| Crystal | Space group | System | Functional | Result |
|---|---|---|---|---|
| Bi2Sb2Ga2Te9 | C2/m | sheet, 1 layer | LDA | valence band maximum below the vacuum level 4.91 eV |
| ThCr2Si2-type Ru2BaAs2 | - | - | r2SCAN | V/N 21.5 Å^3/atom |